Computed values

RPBE predicts that interstitial oxygen at the asymmetric 48.9° Σ51 boundary (1 -4 0)/(-10 -2 7) in body-centred cubic molybdenum (position 1 in the MLIP stability order of 121 sites (most stable = 1), coverage of 0.81 solute atoms per nm²) (remark: not checked against measurements) has a segregation energy relative to the most stable bulk Mo site (negative = bound) of -2.75 eV.